First-principles data

Calculations on an In atom (neighbours O at 2.05, 2.12, 2.14, 2.27 and 2.45 Å; H at 1.87 Å; nearest metal Zn at 3.25 Å; 1.87 Å from the defect) at an O vacancy holding two H (charge +2; as one H on metal and a hydroxyl; the missing O was bonded to 4 In; nearest metals In at 1.9 Å, In at 2.0 Å, In at 2.4 Å, In at 2.6 Å and In at 3.3 Å) in amorphous InZnO_x (In/Zn = 2/1) with HSE06 ΔSCF on r2SCAN geometries (remark: not checked against measurements; a learned potential made the glass; includes a lasting rearrangement of the glass; without the cell's charged background, about 0.2 eV higher per unit of positive charge) yield an In 3d BE shift vs. mean In BE of the defect-free film of -0.36 eV.